Calculated properties

Crystal, System, Theory, Remark, Result
amorphous Ga-Zn mixed oxide with a molar Ga-to-Zn ratio of 1:1, "Ga atom (neighbours O at 1.84, 1.85, 1.87 and 1.89 Å; nearest metal Ga at 3.02 Å; 4.6 Å from the defect) at an O vacancy (charge +1; the missing O was bonded to 1 Ga and 2 Zn; nearest metals Ga at 1.6 Å, Zn at 1.9 Å, Zn at 1.9 Å, Zn at 3.4 Å and Zn at 3.5 Å)", r²SCAN, a learned potential made the glass; this form is never the stable one in HSE06, net s spin on the atom (in its PAW sphere) 0.004 electrons; net p spin on the atom (in its PAW sphere) 0.003 electrons; net d spin on the atom (in its PAW sphere) 0.001 electrons
amorphous Ta₂O₅ network, "one N2 molecule, at one cell's lowest site, centred 2.29 Å from the nearest atom of the undisturbed glass, closest contact N to O 2.47 Å", r2SCAN+rVV10, not checked against measurements; a learned potential made the glass, "solution energy (from the free gas, negative if bound) 0.66 eV; zero-point correction to the solution energy 0.07 eV"
a-In–Ga–Zn–O with cation ratio In:Ga:Zn = 4:1:1, "O atom (bonded to 3 In and 1 Zn; 3.20 Å from the defect) at interstitial H (charge -1; as a hydroxyl; nearest metals In at 2.4 Å, In at 2.4 Å, In at 2.5 Å, In at 2.9 Å and Ga at 3.0 Å)", r²SCAN, "such values missed their lab check; a learned potential made the glass; metals trap two of the electrons, and in HSE06 such forms are almost never as stable as charge +1; includes a lasting rearrangement of the glass", quadrupole coupling C_Q of ¹⁷O 2.16 MHz; field-gradient asymmetry η 0.40
cation-deficient wurtzite Al₀.₇₅Sc₀.₂₅N with 2.08% of cation sites vacant to compensate Zr on 6.25% of cation sites, "stress-free, one quasi-random Al32Sc12Zr3N48 cell, uniform polarization reversal through the layered hexagonal structure", r2SCAN+rVV10, -, volume per cation site (at the transition state) 21.99 Å³; c/a ratio (at the transition state) 1.280; calculated band gap (at the transition state) 2.12 eV
β-Si3N4(0001) with 6.0 NH2 and 6.0 NH per nm², "reaction Hf-N-H* + TaCl5 → Hf-N-TaCl4* + HCl (next cycle's ligand exchange; following N-H* + HfCl4 → N-HfCl3* + HCl and then N-HfCl3* + NH3 → N-HfCl2(NH2)* + HCl and then N-HfCl2(NH2)* + NH3 → N-HfCl(NH2)2* + HCl and then N-HfCl(NH2)2* + NH3 → N-Hf(NH2)3* + HCl; the grafted Hf is bonded to one N and two NH2 of the surface), 1.50 nm² cell", RPBE//r2SCAN+rVV10, r2SCAN+rVV10 missed its lab check on barriers; a higher saddle may lie on the way, transition-state energy (relative to the separated reactants) -0.67 eV; reverse barrier (from the adsorbed products) 0.61 eV
"shorted FeCAP made of (111)-oriented Pca21 ZrO₂ and (0001)-oriented, tungsten-terminated WN electrodes", "6 cation planes thick, NiAs-type WN strained to fit the film, abrupt single-domain model, polarization counted from cubic fluorite", PBEsol on r2SCAN+rVV10 geometries, the same calculation in HSE06 missed its lab check, electron barrier (interface that the polarization points away from) 0.99 eV; electron barrier (interface that the polarization points toward) 1.54 eV; hole barrier (interface that the polarization points away from) 2.82 eV; hole barrier (interface that the polarization points toward) 2.27 eV
bare TiN(100) slab, "reaction Et2S → C4H9S* + H* (by C-H scission, with the H going to the surface's N; Et2S = diethyl sulfide), 1.16 nm² cell", RPBE//r2SCAN+rVV10, r2SCAN+rVV10 missed its lab check on barriers, activation barrier (from the adsorbed state) 1.54 eV; transition-state energy (relative to the separated reactants) 1.59 eV
amorphous Ga-Zn mixed oxide with a molar Ga-to-Zn ratio of 2:1, "Zn atom (bonded to 4 O; 2.94 Å from the defect) at interstitial H (charge -1; as a hydroxyl; nearest metals Ga at 2.4 Å, Zn at 2.4 Å, Ga at 2.7 Å, Ga at 2.9 Å and Ga at 2.9 Å)", r²SCAN, "such values missed their lab check; a learned potential made the glass; metals trap two of the electrons, and in HSE06 such forms are almost never as stable as charge +1; includes a lasting rearrangement of the glass", quadrupole coupling C_Q of ⁶⁷Zn 33.3 MHz; field-gradient asymmetry η 0.21